First-principles data

Ge3C in R3m by PBE => transverse elastic wave velocity in the polycrystal 3.154 km/s, θ_D from elastic constants 396.6 K
cubic O3SnSr in Pm-3m, cubic by LDA (VWN) => computed VBM–CBM gap 1.24 eV [lab value: O3SnSr (Pnma): band gap 3.93 eV]
Ge2SSeSn2Te2 in Pm, monoclinic, (001) biaxial strain, ε_∥ = +3%, ε_⊥ = 0 by rev-vdW-DF2 => average nearest-neighbor distance ⟨d_NN⟩ 2.692 Å, shortest Sn nearest-neighbour distance 2.634 Å, d_max from Sn to its first coordination shell 2.972 Å
CGeSi2 in Pmm2, orthorhombic by optB88-vdW => D(E) averaged from about 0.2 eV below to about 0.2 eV above E_F 0.057 states/eV per atom
CuSn4 in I4/mmm, tetragonal by PET-OMat-S (machine-learned potential) (remark: without LO-TO splitting) => maximum zone-center phonon frequency (no LO-TO splitting) 117 cm⁻¹
bcc Fe in Im-3m, cubic, +3% (001) biaxial strain by PBE => D_calc 7.887 g/cm^3, average nearest-neighbor distance ⟨d_NN⟩ 2.483 Å, shortest Fe nearest-neighbour distance 2.483 Å, d_max from Fe to its first coordination shell 2.483 Å, (001) out-of-plane strain -2.789 % [lab value: unstrained Fe (bc cubic, Im-3m): density 7.86 g/cm³ (293 K)]
O4SiSn in C2, monoclinic, -2.4% (010) biaxial strain by PBE+D3(BJ) (remark: doubtful) => orientationally averaged effective hole mass (harmonic average) 5.259 m₀
Be3Cd2Te7Zn2 in R3m, rhombohedral by PBEsol => orientationally averaged effective hole mass (harmonic average) 0.339 m₀